Simulation summary

| Crystal | Symmetry | System | Functional | Remark | Result |
|---|---|---|---|---|---|
| monoclinic hafnia | - | B at an interstitial site, net spin moment: 1 μB for charge -2, 0 μB for charge -3, metastable defect configuration for charge -3 | HSE06 | one charge is never the lowest (negative U); the host also self-traps holes; such values missed their lab check | emission width at 0 K (hole capture at charge -3) 0.49 eV |
| wurtzite gallium(III) nitride | P6_3mc | complex of substitutional Sn on the Ga site and a Ga-site vacancy, overall spin moment 3 μB when the defect charge is +1, 2 μB when it is 0 | DD-r2SCAN | the spin is unsure; such values missed their lab check | emission width at 0 K (electron capture at charge +1) 0.38 eV; emission width at 0 K (hole capture at charge 0) 0.39 eV |
| β-gallium(III) oxide | C2/m | N at an interstitial site, net spin moment: 2 μB for charge +1, 1 μB for charge 0, metastable defect configuration for charge +1 | HISS | such values missed their lab check | emission width at 0 K (electron capture at charge +1) 0.65 eV |
| diamond cubic Si | Fd-3m | S on Si's site, net spin 1 μB at charge +1 and 0 μB at charge 0 | HISS | such values missed their lab check | emission width at 0 K (electron capture at charge +1) 0.06 eV; emission width at 0 K (hole capture at charge 0) 0.06 eV |